{"formula": "RuCp2 adsorbed on Ru(0001) precovered with 1.9 (Cp) per nm²", "case": "1.59 nm² cell", "xc": "optB88-vdW//rev-vdW-DF2", "remark": "the same calculation in rev-vdW-DF2 missed its lab check on clean surfaces; it binds differently on the clean surface", "adsorption energy relative to that on the clean surface (positive = destabilized) [eV]": 0.27}
{"formula": "H2 adsorbed on Mo(110) precovered with 10.7 F per nm²", "case": "1.12 nm² cell", "xc": "optB88-vdW//rev-vdW-DF2", "remark": "the same calculation in rev-vdW-DF2 missed its lab check on clean surfaces; an adsorbed state may be short-lived; it may split as it lands; the layer has a lower arrangement that the search missed", "adsorption energy relative to that on the clean surface (positive = destabilized) [eV]": 0.12}